First-principles data

compound & space group & system & theory & remark & isotropic ¹⁷⁷Hf hyperfine coupling a [MHz] & axial ¹⁷⁷Hf hyperfine coupling b (A∥ = a + 2b) [MHz] \\
\hline
monoclinic hafnium(IV) oxide & P2$_{1}$/c & boron in an interstitial position, charge -2, spin 1/2, about C1 symmetry, nucleus: Hf with 7 O at 2.02 to 2.40 Å and 1 B at 2.66 Å, 2.66 Å from the atom with the most spin & PBEsol on HSE06 geometries & hardly checked against measurements for such a metal; this charge is never the stable one; the orbital term is left out, and may be large; the isotropic part lacks core polarization & 28.4 & 2.05 \\